Simulation summary

We ran r²SCAN on a (001)-oriented surface of Ni2Pt3 [P-1, triclinic] and found that its r2SCAN molecular adsorption energy of CH4 is -0.08 eV. When a (111)-oriented surface of Sr6HfO8 [Fm-3m, cubic] is calculated with r²SCAN, the r2SCAN molecular adsorption energy of CH4 is -0.29 eV. We ran r²SCAN on the (130) surface of BaAc2O4 [Cmcm] and found that its r2SCAN molecular adsorption energy of CH4 is -0.14 eV. We ran r²SCAN on a (111)-oriented surface of Ca6SnO8 [Fm-3m, cubic] and found that its r2SCAN molecular adsorption energy of CH4 is -0.32 eV. We ran r²SCAN on a (01-12)-oriented surface of MgHf7C4N4 [R3m, rhombohedral] and found that its r2SCAN molecular adsorption energy of CH4 is -0.15 eV. We ran r²SCAN on the (101) surface of SrCa2SiO5 [I4/mcm] and found that its r2SCAN molecular adsorption energy of CH4 is -0.33 eV. We ran r²SCAN on a (103)-oriented surface of ScTcN2 [Pnma, orthorhombic] and found that its r2SCAN molecular adsorption energy of CH4 is -0.20 eV. We ran r²SCAN on a (10-10)-oriented surface of LaIrIn [P-62m, hexagonal] and found that its r2SCAN molecular adsorption energy of CH4 is -0.16 eV.